First-principles data

We ran GFN1-xTB (tight binding) on MoSe<sub>2</sub> (#187) (under 2 GPa) (remark: doubtful: it relaxed to a cell whose proportions differ from the given one's by over 8%) and found that its average electron effective mass is 0.97 m_e. In the lab, MoSe2 (P63/mmc) shows an electron mass of 0.8 m_e (monolayer). We ran HSE06 on Cu2HgTiSeTe3 (Cm) and found that its calculated minimum direct band gap is 0.977 eV. When Ru<sub>2</sub>ReSb (#225) (same cell size and shape as MnRu<sub>2</sub>Sb) is calculated with HSE06, the near-Fermi-level density of states (DOS, window half-width ≈ 0.2 eV) is 0.305 states/eV per atom, the near-E<sub>F</sub> spin polarization is 91.15 % and the largest local magnetic moment (spin contribution) is 1.889 Bohr magnetons. We ran LDA on MoRhNi2 (P4/mmm) (remark: doubtful: it includes the strain energy of another functional's geometry) and found that its formation energy per atom is -0.05 eV atom⁻¹. We ran MACE-MPA-0 (machine-learned potential) on Ni<sub>2</sub>RhCo<sub>3</sub> (#156) and found that its lowest ω<sub>opt</sub>(Γ) (< 0 if imaginary) is 71.86 1/cm. When MnBSbO (#26) (same cell size and shape as MnBAsO) is calculated with r²SCAN, the net magnetic moment μ is 0.00 Bohr magnetons per atom. We ran PET-OMAD-S (machine-learned potential) on Pb<sub>4</sub>SSe<sub>2</sub>Te (#74) (Imma atomic arrangement with 46% mixed pairs) and found that its formation energy per atom is -0.47 eV atom⁻¹. We ran PBEsol+D3(BJ) on GaAlS<sub>2</sub>Se (#36) ((010) in-plane biaxial strain of +0.8%) and found that its average electron effective mass is 0.41 m_e. When BaAs<sub>3</sub> (#14) (same cell size and shape as BaP<sub>3</sub>) is calculated with r²SCAN, the average nearest-neighbor distance is 2.584 angstrom and the average first-shell bond length around the As site is 2.396 angstrom. When RbAuF6 (R-3m) is calculated with PET-MAD-S 1.6 (machine-learned potential), the lowest ω<sub>opt</sub>(Γ) (< 0 if imaginary) is -75.00 1/cm. We ran HSE06 on Al<sub>4</sub>SrBaS<sub>8</sub> (#21) and found that its calculated energy band gap is 4.89 eV. When NbV<sub>2</sub>TiO<sub>8</sub> (#21) is calculated with GGA-PBEsol, the net magnetic moment μ is 0.24 Bohr magnetons per atom. When InAuCoPd (#47) is calculated with PET-OMat-S (machine-learned potential), the V/N is 16.1 Å³ per atom. We ran HSE06 on MnScCsI<sub>6</sub> (#149) and found that its mass density is 3.831 g/cm³, its average nearest-neighbor distance is 3.008 angstrom, its length of lattice vector a is 7.519 angstrom, its unit-cell parameter c is 8.802 angstrom and its avg. NN distance at the I site (2 neighbors) is 2.907 angstrom. We ran MACE-MPA-0 (machine-learned potential) on LiIr2AuO6 (R3) and found that its isotropic shear modulus μ (Hill approximation) is 45.31 GPa, its VRH Young's modulus is 124.8 GPa, its single-crystal elastic constant C11 is 248.9 GPa, its single-crystal elastic constant C12 is 154.6 GPa, its single-crystal elastic constant C13 is 141.3 GPa and its single-crystal elastic constant C33 is 182.2 GPa. When YCa<sub>3</sub> (#65) (under 2 GPa) is calculated with r²SCAN, the V/N is 36.6 Å³ per atom.